* Rh2Co3Ni (C2/m): DFT-PBEsol density of states within about 0.2 eV of the Fermi level 1.345 states/eV per atom, spin polarisation near the Fermi level -18.47 %, shear modulus (Hill average) 120.3 GPa, Young's modulus (Hill average) 308.9 GPa, largest spin moment on one atom 1.817 μB, Poisson's ratio (Hill average) 0.283
* Ra2LaAsO6 (Fm-3m): DFT-HSE06 computed band gap 5.4 eV
* Sr4Ta2O9 (P6_3/m), lattice parameters set to Ca4Ta2O9 values: r2SCANh+SOC computed band gap 5.9 eV; vs expt.: unstrained Sr4Ta2O9 (cubic): band gap = 4.81 eV (powder)
* Ag2CdI4 (P-42m): PET-MAD-S 1.6 (machine-learned potential) bulk modulus 16 GPa
* Ga5AlP4As2 (P3m1), -2% uniaxial deformation along [11-20]: DFT-PBEsol lowest optical phonon at the zone centre (negative if imaginary) 40.49 cm⁻¹
* VW2CN2 (C2), under 5 GPa pressure: r2SCAN+rVV10 density of states within about 0.2 eV of the Fermi level 0.336 states/eV per atom
* Ruddlesden-Popper Ba2ZrO4, under 12 GPa pressure: DFT-HSE06 computed smallest direct gap 4.835 eV
* Co2ZrSi2 (Fmmm): PBEsol+DMFT largest lasting moment of a d shell in the paramagnet 0.122 μB, largest instantaneous moment of a d shell 1.354 μB, mass enhancement of the quasiparticles 1.232
* HfGeN2O (I4mm): MACE-MPA-0 (machine-learned potential) volume 16 Å³/atom
* Al6P5As (Pmm2): GFN1-xTB (tight binding) shear modulus (Hill average) 36.30 GPa, Young's modulus (Hill average) 92.79 GPa, Poisson's ratio (Hill average) 0.278, Vickers hardness (empirical estimate) 5.481 GPa, longitudinal speed of sound in a polycrystal 6.837 km/s, transverse speed of sound in a polycrystal 3.790 km/s
* AlBN2 (R3m), under 1.5 GPa pressure: LAK computed smallest direct gap 5.098 eV
* W2TaSi6 (Fmmm): DFT-r2SCAN phonon-limited resistivity at 300 K 17 μΩ cm